{"compound": "Li8Bi2Po", "space_group": "Immm", "method": "r²SCAN", "E(VB) − E(VB−1) [eV]": 0.06}
{"compound": "radium beryllium nitride RaBe₂N₂", "space_group": "I4/mcm", "method": "r²SCAN", "E(VB) − E(VB−1) [eV]": 0.02}
{"compound": "sodium copper gold fluoride Na₂CuAuF₈", "space_group": "P-1", "method": "r²SCAN", "E(VB) − E(VB−1) [eV]": 0.11}
{"compound": "RbK2CdH5", "space_group": "I4/mcm", "method": "r²SCAN", "E(VB) − E(VB−1) [eV]": 0.43}
{"compound": "HfCuLiSeS₂", "space_group": "Cmcm", "method": "r²SCAN", "E(VB) − E(VB−1) [eV]": 0.25}
{"compound": "cesium actinium molybdenum oxide CsAcMo₂O₈", "space_group": "P-3m1", "method": "r²SCAN", "E(VB) − E(VB−1) [eV]": 0.00}
{"compound": "C₉H₇AgBF₄N₇", "space_group": "P2₁/m", "method": "r2SCAN+rVV10", "E(VB) − E(VB−1) [eV]": 0.02}
{"compound": "Na5CaTaP4", "space_group": "Cc", "method": "r²SCAN", "E(VB) − E(VB−1) [eV]": 0.00}
{"compound": "In₃ICl₂", "space_group": "I4/mmm", "method": "r2SCAN+rVV10", "E(VB) − E(VB−1) [eV]": 1.25}
{"compound": "C₁₆H₁₀Br₂O₃", "space_group": "P-1", "method": "r2SCAN+rVV10", "E(VB) − E(VB−1) [eV]": 0.24}
{"compound": "Mg3ZnPo4", "space_group": "P-43m", "method": "r2SCAN+rVV10", "E(VB) − E(VB−1) [eV]": 0.00}
{"compound": "HfP₂O₆Cl₂", "space_group": "P-3m1", "method": "r2SCAN+rVV10", "E(VB) − E(VB−1) [eV]": 0.16}
{"compound": "sodium barium iodide Na₆BaI₈", "space_group": "Fm-3m", "method": "r2SCAN+rVV10", "E(VB) − E(VB−1) [eV]": 0.00}
{"compound": "SiH₂Cl₂", "space_group": "Fdd2", "method": "r2SCAN+rVV10", "E(VB) − E(VB−1) [eV]": 0.37}
{"compound": "Ca₂BiO₆As", "space_group": "Cmc2₁", "method": "r²SCAN", "E(VB) − E(VB−1) [eV]": 0.32}
{"compound": "Zn₂NBr", "space_group": "Pnma", "method": "r²SCAN", "E(VB) − E(VB−1) [eV]": 0.00}
{"compound": "Cs₂AsH", "space_group": "Cmcm", "method": "r2SCAN+rVV10", "E(VB) − E(VB−1) [eV]": 0.00}
{"compound": "C₁₂H₁₆N₄O₆S", "space_group": "P2₁", "method": "r2SCAN+rVV10", "E(VB) − E(VB−1) [eV]": 0.00}
{"compound": "rubidium sodium lithium sulfide Rb₂NaLiS₂", "space_group": "Ibam", "method": "r2SCAN+rVV10", "E(VB) − E(VB−1) [eV]": 0.00}
{"compound": "cesium thulium yttrium sulfide Cs₃TmY₂S₆", "space_group": "C2/m", "method": "r2SCAN+rVV10", "E(VB) − E(VB−1) [eV]": 0.00}
{"compound": "sulfur monobromide", "space_group": "Aea2", "method": "r2SCAN+rVV10", "E(VB) − E(VB−1) [eV]": 0.00}
{"compound": "PbS", "space_group": "P63/mmc", "method": "r2SCAN+rVV10", "E(VB) − E(VB−1) [eV]": 2.02}
{"compound": "KCsGeSeS₂", "space_group": "C2/m", "method": "r2SCAN+rVV10", "E(VB) − E(VB−1) [eV]": 0.06}
{"compound": "melilite-type V₂ZnNa₂O₇", "method": "r²SCAN", "E(VB) − E(VB−1) [eV]": 0.00}
{"compound": "cadmium(II) chromate", "space_group": "C2/m", "method": "r²SCAN", "E(VB) − E(VB−1) [eV]": 0.03}
{"compound": "RbSeH", "space_group": "P2₁/m", "method": "r2SCAN+rVV10", "E(VB) − E(VB−1) [eV]": 0.00}
{"compound": "terbium rhodium bromide Tb₇RhBr₁₂", "space_group": "R-3", "method": "r2SCAN+rVV10", "E(VB) − E(VB−1) [eV]": 0.00}
{"compound": "BiBa₄AsCl₂", "space_group": "P2/m", "method": "r2SCAN+rVV10", "E(VB) − E(VB−1) [eV]": 0.17}
{"compound": "TbPrLi₂O₂Se₂", "space_group": "P4mm", "method": "r²SCAN", "E(VB) − E(VB−1) [eV]": 0.00}
{"compound": "CdTl₂Br₂Cl₂", "space_group": "Ama2", "method": "r2SCAN+rVV10", "E(VB) − E(VB−1) [eV]": 0.15}
{"compound": "cesium rubidium bismuth antimonide Cs₄Rb₂BiSb", "space_group": "P-6m2", "method": "r2SCAN+rVV10", "E(VB) − E(VB−1) [eV]": 0.03}
{"compound": "Hg₂Cs₂Te₂S", "space_group": "C2/m", "method": "r2SCAN+rVV10", "E(VB) − E(VB−1) [eV]": 0.10}